{"formula": "Cu5ZnP", "sg": "P4/mmm", "xc": "r2SCAN", "remark": "metallic, and in good metals electrons carry most of the heat", "carrier thermal conductivity at 300 K according to the Wiedemann–Franz law [W m-1 K-1]": 72, "bulk modulus divided by modulus of rigidity": 2.87, "compressional wave velocity [km s⁻¹]": 5.10, "shear-wave speed cs [km s⁻¹]": 2.49, "mean acoustic wave velocity [km s⁻¹]": 2.79, "characteristic Debye temperature Θ [K]": 358, "minimum lattice thermal conductivity [W m-1 K-1]": 1.0}
{"formula": "ErNiGa", "sg": "Pnma", "xc": "r2SCAN", "remark": "metallic, and in good metals electrons carry most of the heat", "carrier thermal conductivity at 300 K according to the Wiedemann–Franz law [W m-1 K-1]": 17, "bulk modulus divided by modulus of rigidity": 3.36, "compressional wave velocity [km s⁻¹]": 3.92, "shear-wave speed cs [km s⁻¹]": 1.81, "mean acoustic wave velocity [km s⁻¹]": 2.04, "characteristic Debye temperature Θ [K]": 235, "minimum lattice thermal conductivity [W m-1 K-1]": 0.63}